{"formula": "HfZrO4", "sg": "Pc", "case": "Co on Hf's site, polar orthorhombic phase, Hf and Zr in alternate (001) planes, charge +1, spin 1, about C1 symmetry, nucleus: Zr with 7 O at 2.08 to 2.29 Å, 3.63 Å from the atom with the most spin", "xc": "r2SCAN on HSE06 geometries", "remark": "hardly checked against measurements for such a metal; a lower, rearranged state exists; the ground state is unsure; the isotropic part is numerically unsure by about 3 MHz; the isotropic part lacks core polarization; in a test radical the isotropic part was over 25% off the all-electron value", "isotropic ⁹¹Zr hyperfine coupling a [MHz]": -2.81}
{"formula": "baddeleyite (zirconium oxide)", "case": "defect pair of a substitutional F impurity at the O site and a substitutional F impurity at the O site, charge +1, spin 1/2, on the O site with 3 Zr at a mean 2.09 Å and the O site with 3 Zr at a mean 2.09 Å, about C1 symmetry, nucleus: Zr with 7 O at 2.07 to 2.30 Å, 3.33 Å from the atom with the most spin", "xc": "r2SCAN on HSE06 geometries", "remark": "hardly checked against measurements for such a metal; much of the isotropic part may be the PAW potential's error; the isotropic part is numerically unsure by about 3 MHz; the orbital term is left out, and may be large; the isotropic part lacks core polarization; in a test radical the isotropic part was over 25% off the all-electron value", "isotropic ⁹¹Zr hyperfine coupling a [MHz]": 10.4}